{"formula": "Cd4SSeTe2", "sg": "R3m, #160", "case": "+3% isotropic strain within the (0001) plane", "xc": "PBE", "calculated electronic band gap [eV]": 0.21}